{"compound": "monoclinic HfO2", "space_group": "P21/c", "system": "vacancy of O next to a vacancy of O, on the O site with 3 Hf neighbours at a mean 2.08 Å and the O site with 3 Hf neighbours at a mean 2.08 Å, net spin 1 μB at charge +3 and 0 μB at charge +2", "method": "r2SCAN meta-GGA", "remark": "the pair isn't bound at some charges; the host also self-traps holes; such energies were too low in their lab check", "photon energy of vertical emission on hole capture at charge +2, if radiative [eV]": 1.70, "E_opt (vertical), hole photoionization to the valence band from charge +3 [eV]": 3.51}